Computed values

| compound | symmetry | case | method | remark | CBM effective mass [m_0] |
|---|---|---|---|---|---|
| Pb3F4Br2 | P-3m1, #164 | - | r²SCAN | - | 0.72 |
| germanium(IV) selenide | I-42d, #122 | (001) plane strained biaxially by +2.4%, remaining dimensions unchanged | HSE | doubtful | 0.77 |
| Be4CdTe5 | P3m1, #156 | - | r²SCAN | - | 0.66 |
| LiPbBr3 | Pm-3m, #221 | - | TASK | - | 0.23 |
| Ba2CaB2Se6 | C2/m, #12 | - | r²SCAN | - | 0.89 |
| CH4N2Se | P-421m | +3% biaxial strain in the (001) plane | r2SCAN+D3(BJ) | doubtful: the result may have an error that comes from the set-up or the analysis | 2.08 |
| NiMoF6 | R-3, #148 | - | r²SCAN | doubtful | 7.36 |
| Al4InGaP4As2 | Cm, #8 | - | SCAN | - | 0.33 |